formula	space group	functional	remark	result	lab value
orthorhombic PrPt	Cmcm	r2SCAN	metallic, and in good metals electrons carry most of the heat	bulk over shear modulus 3.24; longitudinal sound speed 3.48 km/s; transverse sound speed 1.63 km/s; mean sound speed 1.83 km/s; Debye temperature 187 K; minimum lattice thermal conductivity 0.44 W/(m K)	-
monoclinic Zr₂AlSi	P2₁/m	r2SCAN	-	bulk modulus 128 GPa	-
tetragonal Mg₅Pd₄Zn₄	I4/m	r2SCAN	-	plasma frequency 5.80 eV; rms Fermi velocity 8.59 ×10⁵ m/s; resistivity times mean free path 13.4 ×10⁻¹⁶ Ω m²; lowest plasma frequency 5.47 eV; highest plasma frequency 6.41 eV; resistivity times mean free path along best axis 11.3 ×10⁻¹⁶ Ω m²	-
triclinic CuClF₂	P1̄	r²SCAN+rVV10	-	volume 16.2 Å³ per atom	-
monoclinic Ti₈Mo₂Fe	C2/m	r2SCAN	-	mean Bader basin volume (Ti) 12.8 Å³; mean Bader basin volume (Mo) 26.5 Å³; mean Bader basin volume (Fe) 23.2 Å³	-
orthorhombic Sr₂MgPt	Cmcm	r2SCAN	-	states at the Fermi level 0.67 per eV per atom	-
rhombohedral Ir₃Cu	R3̄m	r2SCAN	-	mean Bader charge (Ir) -0.09 e; mean Bader charge (Cu) 0.27 e	-
cubic Sc₂NiIr	Fm3̄m	r2SCAN	-	absorption of a small sphere in water (400 to 700 nm) 20 μm²/μm³; absorption of a small sphere in water (700 to 1350 nm) 6.5 μm²/μm³	-
monoclinic Ti₃S₄	C2/m	r2SCAN	-	density 3.75 g/cm³	density = 3.798 g/cm³ (monoclinic superstructure of NiAs type, powder, pycnometry)
monoclinic K₂Ag₂PbF₆	C2/m	r2SCAN	-	mean electron effective mass 1.00 electron masses	-
monoclinic NaPb₂ICl₄	C2/m	r²SCAN+rVV10	-	field gradient Vzz (Na) 0.53 ×10²¹ V/m²; field gradient's asymmetry (Na) 0.16; quadrupole coupling size (Na) 1.33 MHz; highest NQR line (Na) 0.667 MHz; field gradient Vzz (Pb) 16.0 ×10²¹ V/m²; field gradient's asymmetry (Pb) 0.32	-
triclinic C₂₀H₁₈N₄NiO₆	P1̄	r²SCAN+rVV10	-	formation energy -0.29 eV per atom	-